Simulation summary

HSE06 ΔSCF on r2SCAN+rVV10 geometries predicts that a P atom (in ClOP; bonded to O and Cl, and to 2 O of the surface) of the adsorbed product of the step O-H* + O-POCl2* → (O)2POCl* + HCl (earlier: POCl3 binds at O-H and loses Cl as HCl) on amorphous SiO₂ with 4.1 OH groups/nm² (coverage 0.69 per nm²) (remark: its lab check passed, but had no case like this; one small patch, and a learned potential made the glass; the surface is metastable, as it has a lower form; the product may have lower forms) has a P 2p3/2 binding energy (referenced to the vacuum level of the adsorbate-free surface, calibrated to one measured line) of 140.87 eV.